Q: What does PBEsol ΔSCF on r2SCAN+rVV10 geometries give for a surface Ir atom (bonded to 9 Ir, and to O of the adsorbate; 1.2 Å below the adsorbate-free surface's top heavy atom) beside intact adsorbed EtCOOH on Ir(111)-(2×2)-O (θ = 1/4, fcc sites) (coverage 0.98 × 10¹⁴ cm⁻²) (remark: its lab check passed, but had no case like this; at best metastable, as a reacted form is lower)?
A: The BE(Ir 4f7/2) relative to the Fermi edge with single-line experimental calibration is 60.56 eV and the Ir 4f7/2 BE shift from the substrate signal is -0.25 eV.

Q: What does DFT-r2SCAN give for BaF2 (Fm-3m) (fluorite-type structure, in shear on (001) along [100], other stresses relaxed) (remark: past the first instability in r2SCAN)?
A: The d_min(F–F) at peak stress (neighbor pairs of the unstrained lattice) is 2.79 Å, the max. F-F interatomic distance at max. stress (zero-strain neighbor list) is 3.60 Å, the shortest Ba–F bond length at peak stress among bonds present in the unstrained crystal is 2.57 Å and the maximum Ba–F bond length at peak stress (bonds as defined in the unstrained crystal) is 2.94 Å.

Q: What does r2SCAN+rVV10 give for an unsupported (-111) nanosheet comprising 6 cationic layers of m-HfO2 (P21/c) (with 2 H2O taken up on each face, doped with 2 N for O and 1 O vacancy per 44 Å² cell, dopants in the middle layers) (remark: not checked against measurements; sensitive to the arrangement of H)?
A: The size of the change in the vacuum-level discontinuity caused by doping is 0.31 eV.

Task: estimate the r2SCAN with a full core hole result for an O atom (neighbours Zn at 2.03 Å (which has 4 O), In at 2.15 Å (5 O), In at 2.21 Å (5 O), In at 2.28 Å (6 O); 2.7 Å from the defect) at an O vacancy (charge 0; the missing O was bonded to 1 In and 3 Zn; nearest metals Zn at 1.7 Å, Zn at 1.8 Å, Zn at 2.1 Å, In at 2.2 Å and Zn at 2.9 Å) in amorphous oxide of In and Zn in the atomic ratio 1:5 (convolved with a 1 eV broadening function, energies calibrated on the observed peak of ZnO) (remark: not checked against measurements; a learned potential made the glass; it may ionize in a larger cell).
Answer: σ_peak (O K-edge absorption, 1st of 3 peaks) 1.08 Mb, σ_peak (O K-edge, 2nd of 3 peaks) 0.76 Mb and O K-edge XAS peak height (absolute cross section, 3rd of 3 peaks) 0.49 Mb

Q: What does r2SCAN+rVV10 give for P42/nmc tetragonal HfO2:(La,H), La on 6.25% of cation sites, H on 3.12% of anion sites (fully relaxed Hf30La2O62H2 supercell, one special quasi-random structure) (remark: the tetragonal cell is distorted, and is tetragonal only on average)?
A: The average Born effective charge of La is 4.23 e, the average Born effective charge of Hf is 5.24 e, the average Born effective charge of O is -2.64 e and the average Born effective charge of H is -0.96 e.

Task: estimate the DFT-HSE06 result for free-standing pentagonal PdSe2 ML with Nb on one Pd site (remark: such sites, shapes and spins missed their lab check).
Answer: net magnetic moment from spin at q = +1 0.0 μ_B, shortest Nb–Se interatomic distance at charge +1 2.30 Å, Bader charge of the Nb atom in charge state +1 1.66 e, net magnetic moment from spin at q = 0 1 μ_B, shortest Nb–Se interatomic distance at charge 0 2.35 Å and Bader charge of the Nb atom in charge state 0 1.56 e

Task: estimate the DFT-HSE06 result for an interstitial O2 molecule in amorphous In-Ga-Zn oxide (In:Ga:Zn = 1:4:1) (Fermi level at the conduction band minimum, against O2 gas) (remark: a learned potential made the glass; not checked against measurements, and a related check on crystals missed; without dispersion).
Answer: standard deviation among sites neighboring voids of the formation energy of the defect with charge 0 0.40 eV, standard deviation among sites neighboring voids of the formation energy of the defect with charge -1 0.35 eV and standard deviation among sites neighboring voids of the formation energy of the defect with charge -2 0.21 eV

Q: What does DFT-HSE06 give for an N vacancy near the interface of SiO2 on GaN(1-100) (4.4 Å into the GaN from interface 1, at a site bonded to 4 Ga) (remark: one site in one model; this method missed its lab check)?
A: The thermodynamic charge transition level ε(+3/+1) referenced to the GaN valence band maximum is 0.40 eV, the trap depth below the GaN conduction band edge, +3/+1 transition is 2.81 eV, the (+3/+1) charge transition level above the VBM of amorphous SiO2 is 1.29 eV, the (+3/+1) charge transition level below the CBM of amorphous SiO2 is 6.18 eV, the thermodynamic charge transition level ε(+1/0) referenced to the GaN valence band maximum is 2.94 eV and the trap depth below the GaN conduction band edge, +1/0 transition is 0.27 eV.

Q: What does HSE06 on r2SCAN+rVV10 geometries give for rocksalt-structured AlN with 25% of its cation sites taken by Be and 25% by Zr (fully relaxed Al24Be12Zr12N48 supercell, one special quasi-random structure) (remark: this method missed its lab check)?
A: The theoretical band gap (counting any defect levels) is 2.76 eV.

Task: estimate the DFT-r2SCAN result for an extra Zn atom in amorphous TiB2 (relaxed from the largest voids, mean over sites) (remark: not checked against measurements; a learned potential made the glass; the glass settled further at some sites; an estimate, as the glass settled further at some sites).
Answer: solution energy referenced to bulk Zn 0.37 eV

Task: estimate the ωB97M-V//ωB97X-D3(BJ) result for the gas-phase ion-pair formation e⁻ + Se(NEt2)(OH) → Se(NEt2)⁺ + OH⁻ + e⁻ (remark: not checked against measurements).
Answer: thermochemical threshold at 0 K 8.37 eV

Task: estimate the RPBE on r2SCAN+rVV10 geometries result for a shorted capacitor of polar (Pca21) Hf0.5Zr0.5O2 (001) between Ti-ended TiN(111) electrodes (8 cation planes thick, ordered alloy, rock-salt TiN strained to fit the film, abrupt single-domain model, polarization counted from cubic fluorite, with 1/2 O removed and 1/2 N added for each outermost cation at its top interface, polarized toward the top interface) (remark: not checked against measurements; the film became distorted at an interface).
Answer: E⊥ in the film (normal to the film plane, negative if opposing P) -2.4 MV/cm

Task: estimate the HISS result for interstitial H near the interface of amorphous Al2O3 on amorphous SiO2 (2.6 Å into the amorphous Al2O3 from interface 1, bonded to 1 O at charge +1, bonded to 2 Al at charge -1, Fermi level at the VBM of amorphous Al2O3, against H2 molecules) (remark: one site in one model; not checked against measurements).
Answer: formation energy for a defect charge of +1 -3.78 eV

Task: estimate the DFT-r2SCAN result for an In atom (with a share of the trapped electrons; neighbours O at 2.10, 2.20, 2.25 and 2.63 Å; nearest metal In at 2.83 Å; 4.36 Å from the defect) at interstitial H (charge -1; as a hydroxyl; nearest metals Zn at 2.5 Å, Zn at 2.6 Å, In at 2.8 Å, Ga at 2.9 Å and Zn at 3.1 Å) in amorphous InGaZnO4 of low density (5.24 g/cm³) (remark: not checked against measurements; a learned potential made the glass; the structure isn't a minimum in HSE06; metals trap two of the electrons, and in HSE06 such forms are almost never as stable as charge +1; without the cell's charged background, about 0.2 eV higher per unit of positive charge; with the core hole its sign may differ).
Answer: initial-state contribution to the In 1s binding energy shift from the average over In atoms in the defect-free film 0.46 eV and initial-state chemical shift of the In 1s XPS binding energy from the same atom's defect-free value 0.43 eV

Q: What does harmonic transition-state theory on rev-vdW-DF2 give for the reaction CpH* → (Cp)* + H* on Mo/Si-terminated tetragonal MoSi2(110) (remark: this method missed its lab check on barriers; the barrier may be too low, as DFT didn't follow the whole path)?
A: The base-10 logarithm of the forward reaction rate constant in s⁻¹ at 200 °C is 3.1, the base-10 logarithm of the forward reaction rate constant in s⁻¹ at 300 °C is 5.0, the base-10 logarithm of the forward reaction rate constant in s⁻¹ at 400 °C is 6.4, the log₁₀(k_−1/s⁻¹), reverse step, per site with θ = 1 for each reacting adsorbate, T = 300 °C is 6.7 and the log10 γ at 300 °C, γ = reaction probability per gas-surface collision is 0.0.

Q: What does PBE0-D3(BJ)//ωB97X-D3(BJ) give for the reaction of Ta(NH2)3Br2 with NH3 to form Ta(NH2)4Br and HBr in the gas phase (remark: the same calculation in ωB97M-V missed its lab check on transition metals' reaction enthalpies)?
A: The ΔrH(298 K) is 69.1 kJ/mol.

Task: estimate the G0W0@ωB97X-D3(BJ)//ωB97X-D3(BJ) result for gaseous SbCl2(NHMe) (name: dichloro(methylamido)antimony) (remark: not checked against measurements).
Answer: ionization energy of occupied level 8, counted from the highest, degenerate levels grouped 14.8 eV, ionization energy of occupied level 9, counted from the highest, degenerate levels grouped 15.2 eV, ionization energy of occupied level 10, counted from the highest, degenerate levels grouped 16.3 eV, ionization energy of occupied level 11, counted from the highest, degenerate levels grouped 18.3 eV, ionization energy of occupied level 12, counted from the highest, degenerate levels grouped 22.1 eV and ionization energy of occupied level 13, counted from the highest, degenerate levels grouped 24.5 eV

Q: What does RPBE on rescaled rev-vdW-DF2 geometries give for subsurface nitrogen occupying an interstitial position in Ru(10-10) (least tightly bound of 7 adsorbed N per cell (10.1 per nm²), incorporated at its most favorable site up to 2.15 Å into the slab, with the others kept on the surface) (remark: the same calculation in rev-vdW-DF2 missed its lab check on pure metals; metastable, as a structure with another adatom moved lies lower; reference state: metastable, as a structure with two adatoms bonded lies lower)?
A: The energy relative to adsorbed N is 0.56 eV.

Q: What does LAK on r2SCAN geometries give for an H atom (neighbours Zn at 1.73 Å (which has 4 O), Zn at 1.94 Å (4 O), In at 2.27 Å (5 O); nearest O at 2.54 and 2.55 Å) at interstitial H (charge -1; as H on metal; nearest metals Zn at 1.7 Å, Zn at 1.9 Å, In at 2.3 Å, Ga at 2.4 Å and Zn at 3.1 Å) in amorphous mixed oxide of indium, gallium and zinc in the atomic proportions 5:1:3 (remark: such values missed their lab check, which had only other elements; a learned potential made the glass; usually not the lowest form at this charge; the sign means little, as η is near 1)?
A: The quadrupolar coupling C_Q(²H) is 0.028 MHz and the electric-field-gradient (EFG) asymmetry η is 0.94.

Task: estimate the HSE06 on r2SCAN geometries result for the recoil ejection of MoCl5 from the surface of one-layer MoS2 bearing 8.6 added Cl atoms per nm² (MoCl5 recoiling as a unit along the outward normal, bound to the surface by 1 Mo–S bond, its Mo initially 1.66 Å below the uppermost atom, 1.40 nm² supercell at 0 K) (remark: not checked against measurements).
Answer: unrelaxed removal energy of neutral MoCl5 (all atoms fixed) 1.40 eV

Q: What does DFT-r2SCAN give for a Te vacancy paired with interstitial H (V_{Te}–H_{i}) in sphalerite-type cadmium(II) telluride (charge +1, atom: Cd with 3 Te at 2.76 Å, 3.5 Å from the defect)?
A: The ground-state q_Bader(Cd) is 0.57 e and the Bader charge difference Δq of Cd (defective minus pristine crystal) is -0.03 e.

Task: estimate the r2SCAN-D4/SMD//B3LYP-D4 result for Sn–N bond scission by H3PO4(aq) in the SnF3-NHSn(OH)3 cluster model of an oxidized Sn nitride surface (plus 3 explicit H2O, etchant conc. 1 M, route beginning with attachment of the incoming group to the metal) (remark: this method missed its lab check; includes the metal's uptake of water; the metal may hold too few waters; forms with a further bridge, which can be much lower, were left out).
Answer: free energy of the pre-reaction complex with respect to the isolated reactants at 25 °C -187.5 kJ/mol, Gibbs free energy change at 25 °C from the separated reactants to transition state 1 (Sn-O bond-forming step) -159.0 kJ/mol, Gibbs free energy of the intermediate (bond intact, new non-water ligand on the metal) relative to the separated reactants at 25 °C -203.6 kJ/mol, free energy of the second transition state (Sn–N bond breaking) relative to the isolated reactants at 25 °C -111.2 kJ/mol and ΔG(separated reactants → product complex) at 25 °C -222.7 kJ/mol

Q: What does PBEsol on HSE06 geometries give for Al substituting for La paired with a native O interstitial (Al_{La}–O_{i}) in hexagonal lanthanum(III) oxide (charge +1, spin 1/2, about C1 symmetry, nucleus: La with 8 O at 2.31 to 2.97 Å, 2.97 Å from the atom with the most spin)?
A: The spin-up minus spin-down electron count in the atom's Voronoi cell is 0.000 electrons.

Q: What does r2SCAN-D4//ωB97X-D3(BJ) give for the gas-phase abstraction Pt(CH3)2(cod) + NH2 → Pt(cyclo[CH2CH2CHCHCH2CHCHCH])(CH3)2 + NH3 (cod: 1,5-cyclooctadiene) (remark: the same calculation in ωB97M-V missed its lab check on transition metals' reaction enthalpies)?
A: The ΔrH(298 K) is -79.5 kJ/mol.